Q: What does PET-OMAD-S (machine-learned potential) give for Ba3Sr3Mg2 (space group Immm)?
A: The Hill shear modulus is 8.31 GPa, the Young's modulus (Voigt–Reuss–Hill average) is 20.10 GPa, the Poisson's ratio from the Hill-averaged bulk and shear moduli is 0.209, the longitudinal wave velocity of the polycrystalline aggregate is 2.646 km s⁻¹, the speed of sound (shear waves, polycrystal) is 1.604 km s⁻¹ and the θD from elastic constants is 146.8 K.

Task: estimate the MACE-MPA-0 (machine-learned potential) result for hexagonal Sc4AlN3 (space group P6_3/mmc).
Answer: Hill shear modulus 99.22 GPa, Young's modulus (Voigt–Reuss–Hill average) 234.4 GPa, c11 282.9 GPa, c12 60.03 GPa, c13 38.68 GPa and c33 263.8 GPa

Task: estimate the MACE-MPA-0 (machine-learned potential) result for ScTi3In3 (space group P63/m).
Answer: Hill shear modulus 29.82 GPa, Young's modulus (Voigt–Reuss–Hill average) 79.79 GPa, c11 127.5 GPa, c12 66.63 GPa, c13 55.54 GPa and c33 128.3 GPa

Q: What does PET-OMat-S (machine-learned potential) give for tetragonal YAgS2 (space group P-42_1m)?
A: The Hill shear modulus is 31.58 GPa, the Young's modulus (Voigt–Reuss–Hill average) is 81.31 GPa, the c11 is 104.4 GPa, the c12 is 50.93 GPa, the c13 is 44.34 GPa and the c33 is 89.17 GPa.

Task: estimate the PET-MAD-S 1.6 (machine-learned potential) result for orthorhombic Ag3GeS4 (space group Pmn2_1).
Answer: Hill shear modulus 7.41 GPa, Young's modulus (Voigt–Reuss–Hill average) 21.12 GPa, Poisson's ratio from the Hill-averaged bulk and shear moduli 0.425, longitudinal wave velocity of the polycrystalline aggregate 3.429 km s⁻¹, speed of sound (shear waves, polycrystal) 1.235 km s⁻¹ and θD from elastic constants 148.1 K

Task: estimate the PBEsol result for cubic AlVO4 (space group F-43m).
Answer: Hill shear modulus 22.98 GPa, Young's modulus (Voigt–Reuss–Hill average) 64.00 GPa, c11 118.2 GPa and c12 89.70 GPa

Task: estimate the PET-MAD-S 1.6 (machine-learned potential) result for monoclinic Ba4N4ClF (space group C2).
Answer: Hill shear modulus 21.17 GPa, Young's modulus (Voigt–Reuss–Hill average) 53.19 GPa, highest Γ-point phonon frequency of the simulation cell 1321 cm-1, formation energy referenced to the C2/c phases of Ba2N2F and Ba2N2Cl 17.99 meV/atom, Poisson's ratio from the Hill-averaged bulk and shear moduli 0.256 and longitudinal wave velocity of the polycrystalline aggregate 3.651 km s⁻¹

Q: What does MACE-MPA-0 (machine-learned potential) give for orthorhombic TlIn4I5 (space group Immm)?
A: The Hill shear modulus is 4.95 GPa, the Young's modulus (Voigt–Reuss–Hill average) is 13.32 GPa, the Poisson's ratio from the Hill-averaged bulk and shear moduli is 0.345, the longitudinal wave velocity of the polycrystalline aggregate is 2.078 km s⁻¹, the speed of sound (shear waves, polycrystal) is 1.010 km s⁻¹ and the θD from elastic constants is 95.40 K.

Q: What does MEAM (force field) give for orthorhombic Pt3Ni4 (space group Immm)?
A: The Hill shear modulus is 82.68 GPa, the Young's modulus (Voigt–Reuss–Hill average) is 220.9 GPa, the Poisson's ratio from the Hill-averaged bulk and shear moduli is 0.336, the longitudinal wave velocity of the polycrystalline aggregate is 4.673 km s⁻¹, the speed of sound (shear waves, polycrystal) is 2.323 km s⁻¹ and the θD from elastic constants is 332.7 K.

Q: What does MACE-MPA-0 (machine-learned potential) give for orthorhombic EuCuGa2 (space group Cmcm)?
A: The Hill shear modulus is 25.48 GPa, the Young's modulus (Voigt–Reuss–Hill average) is 66.10 GPa, the highest Γ-point phonon frequency of the simulation cell is 190.8 cm-1, the Poisson's ratio from the Hill-averaged bulk and shear moduli is 0.297, the longitudinal wave velocity of the polycrystalline aggregate is 3.455 km s⁻¹ and the speed of sound (shear waves, polycrystal) is 1.856 km s⁻¹.

Q: What does PET-MAD-S 1.6 (machine-learned potential) give for orthorhombic Cd3Hg2Se2S3 (space group Imm2)?
A: The Hill shear modulus is 14.05 GPa, the Young's modulus (Voigt–Reuss–Hill average) is 38.74 GPa, the highest Γ-point phonon frequency of the simulation cell is 274.6 cm-1, the formation energy referenced to the Imm2 phases of Cd3Hg2Se5 and Cd3Hg2S5 is 8.013 meV/atom, the Poisson's ratio from the Hill-averaged bulk and shear moduli is 0.379 and the longitudinal wave velocity of the polycrystalline aggregate is 3.435 km s⁻¹.

Task: estimate the MACE-MPA-0 (machine-learned potential) result for hexagonal Zr3PtCu2Al3 (space group P-62m).
Answer: Hill shear modulus 54.58 GPa, Young's modulus (Voigt–Reuss–Hill average) 141.3 GPa, c11 172.7 GPa, c12 69.44 GPa, c13 95.72 GPa and c33 169.1 GPa

Task: estimate the PBEsol result for cubic CuSnBi (space group F-43m).
Answer: Hill shear modulus 14.38 GPa, Young's modulus (Voigt–Reuss–Hill average) 40.37 GPa, c11 132.7 GPa, c12 38.52 GPa, c44 4.58 GPa and Poisson's ratio from the Hill-averaged bulk and shear moduli 0.404

Task: estimate the MACE-MPA-0 (machine-learned potential) result for monoclinic Mn4Al3Ga9 (space group P2/m).
Answer: Hill shear modulus 45.60 GPa, Young's modulus (Voigt–Reuss–Hill average) 116.1 GPa, highest Γ-point phonon frequency of the simulation cell 291.7 cm-1, formation energy referenced to the P42/mnm phases of MnGa3 and MnAl3 14.46 meV/atom, Poisson's ratio from the Hill-averaged bulk and shear moduli 0.273 and longitudinal wave velocity of the polycrystalline aggregate 5.012 km s⁻¹

Task: estimate the PET-MAD-S 1.6 (machine-learned potential) result for rhombohedral Hf8C4N (space group R-3m).
Answer: Hill shear modulus 119.3 GPa, Young's modulus (Voigt–Reuss–Hill average) 281.8 GPa, c11 332.5 GPa, c12 66.08 GPa, c13 54.77 GPa and c33 309.6 GPa

Task: estimate the PBEsol result for AgZnInTe3 (space group Cm).
Answer: Hill shear modulus 17.11 GPa, Young's modulus (Voigt–Reuss–Hill average) 45.74 GPa, Poisson's ratio from the Hill-averaged bulk and shear moduli 0.337, longitudinal wave velocity of the polycrystalline aggregate 3.407 km s⁻¹, speed of sound (shear waves, polycrystal) 1.691 km s⁻¹ and θD from elastic constants 179.8 K

Q: What does PBEsol give for TiSiO4 (space group F-43m)?
A: The Hill shear modulus is 25.94 GPa, the Young's modulus (Voigt–Reuss–Hill average) is 72.45 GPa, the c11 is 139.5 GPa and the c12 is 105.1 GPa.

Task: estimate the EAM (force field) result for tetragonal FeCo4Ni4 (space group I4/mmm).
Answer: Hill shear modulus 68.14 GPa, Young's modulus (Voigt–Reuss–Hill average) 180.6 GPa, c11 296.6 GPa, c12 70.03 GPa, c13 149.2 GPa and c33 216.4 GPa

Q: What does PBEsol give for monoclinic Ga3Al5P5As3 (space group Cm)?
A: The Hill shear modulus is 45.22 GPa, the Young's modulus (Voigt–Reuss–Hill average) is 114.2 GPa, the Poisson's ratio from the Hill-averaged bulk and shear moduli is 0.263 and the hardness (Vickers, empirical estimate) is 6.828 GPa.

Q: What does PET-MAD-S 1.6 (machine-learned potential) give for MgPo (space group F-43m)?
A: The Hill shear modulus is 11.36 GPa, the Young's modulus (Voigt–Reuss–Hill average) is 30.36 GPa, the c11 is 40.48 GPa, the c12 is 26.19 GPa, the c44 is 15.49 GPa and the Poisson's ratio from the Hill-averaged bulk and shear moduli is 0.337.

Task: estimate the MACE-MPA-0 (machine-learned potential) result for rhombohedral ScTi5Zn7 (space group R3m).
Answer: Hill shear modulus 39.77 GPa, Young's modulus (Voigt–Reuss–Hill average) 104.2 GPa, highest Γ-point phonon frequency of the simulation cell 242.6 cm-1, formation energy referenced to the R-3m phases of Sc6Zn7 and Ti6Zn7 21.32 meV/atom, Poisson's ratio from the Hill-averaged bulk and shear moduli 0.310 and longitudinal wave velocity of the polycrystalline aggregate 4.923 km s⁻¹

Task: estimate the PET-MAD-S 1.6 (machine-learned potential) result for TaPtCuZn (space group F-43m).
Answer: Hill shear modulus 54.92 GPa, Young's modulus (Voigt–Reuss–Hill average) 149.2 GPa, c11 208.2 GPa, c12 158.2 GPa, c44 92.30 GPa and Poisson's ratio from the Hill-averaged bulk and shear moduli 0.358

Q: What does PET-OMat-S (machine-learned potential) give for Cr3S4-type Co3Se4?
A: The Hill shear modulus is 46.78 GPa, the Young's modulus (Voigt–Reuss–Hill average) is 119.7 GPa, the Poisson's ratio from the Hill-averaged bulk and shear moduli is 0.279, the longitudinal wave velocity of the polycrystalline aggregate is 4.591 km s⁻¹, the speed of sound (shear waves, polycrystal) is 2.542 km s⁻¹ and the θD from elastic constants is 333.6 K.

Task: estimate the PET-MAD-S 1.6 (machine-learned potential) result for tetragonal TiTaWRu (space group P4mm).
Answer: Hill shear modulus 90.34 GPa, Young's modulus (Voigt–Reuss–Hill average) 234.0 GPa, c11 343.9 GPa, c12 140.2 GPa, c13 100.3 GPa and c33 344.4 GPa